{"formula": "HO₂⁻ oxidation of the Si-Si bond in Si(OH)₃-Si(OH)₃, a cluster model of silicon, in water", "case": "3 further explicit waters, etchant at 1 mol/L, multistep oxidation", "xc": "LC-ωPBE-D3(BJ)/SMD//B3LYP-D4", "remark": "this method missed its lab check; the change with temperature is unreliable", "log10 of the Eyring rate per bond in s⁻¹ (80 °C, 1 mol/L of etchant)": 6.1}
{"formula": "aqueous cleavage of the Si-O bond of SiF3-OSO2OH (a cluster model of SiO2 in sulfuric acid) by water (helped by H3PO4)", "case": "3 further explicit waters, etchant at 1 mol/L, associative path", "xc": "r2SCAN-D4/SMD//B3LYP-D4", "remark": "this method missed its lab check; the change with temperature is unreliable; a lower path may exist", "log10 of the Eyring rate per bond in s⁻¹ (80 °C, 1 mol/L of etchant)": 8.4}
{"formula": "aqueous-phase scission of the scandium–nitrogen bond in Sc(OH)F(H₂O)-NHSc(OH)₂(H₂O) (a molecular model for ScN) by the HF₂⁻ ion", "case": "3 further explicit waters, etchant at 1 mol/L, a path on which the metal first binds the new group", "xc": "r2SCAN-D4/SMD//B3LYP-D4", "remark": "this method missed its lab check; the change with temperature is unreliable; the metal has fewer neighbors than in many solids, so may react far more easily than its film; the metal may hold too few waters; ωB97M-V's barriers on metals are below measured ones; forms with a further bridge, which can be much lower, were left out", "log10 of the Eyring rate per bond in s⁻¹ (80 °C, 1 mol/L of etchant)": 7.0}
{"formula": "breaking of the Si-Ge bond in a cluster model of SiGe, Si(GeH₃)(OH)₂-GeH₃, on reaction with F⁻ in the aqueous phase", "case": "4 further explicit waters, etchant at 1 mol/L, associative path", "xc": "LC-ωPBE-D3(BJ)/SMD//B3LYP-D4", "remark": "this method missed its lab check; the change with temperature is unreliable; ωB97M-V's barriers for Ge and SiGe are far above those from measured etch rates", "log10 of the Eyring rate per bond in s⁻¹ (80 °C, 1 mol/L of etchant)": 4.1}